DFT results

crystal & system & theory & remark & energy of the parent bulk crystal relative to the bulk monoclinic (P21/c) phase [meV per cation] \\
\hline
nonpolar o-phase (Pbcn) ZrO2 (101) film with 8 layers of metal ions and vacuum on both sides & indices based on a 5.0 × 5.6 × 5.2 Å unit cell, bare surfaces & LDA on r2SCAN+rVV10 geometries & not checked against measurements & 198.1 \\
unsupported (112) nanosheet comprising 8 cationic layers of t-HfO2 (P42/nmc) & 2 oxygen per 36 Å² of each face exchanged for 2 fluorine apiece, indices for lattice parameters 3.6, 3.6 and 5.2 Å & LDA on r2SCAN+rVV10 geometries & not checked against measurements & 114.6 \\
unsupported (100) nanosheet comprising 4 cationic layers of t-Hf0.5Zr0.5O2 (P42/nmc) & indices in the a, b, c = 3.6, 3.6, 5.2 Å setting, Hf/Zr alternating plane by plane, adsorbate-free & LDA on r2SCAN+rVV10 geometries & not checked against measurements & 84.5 \\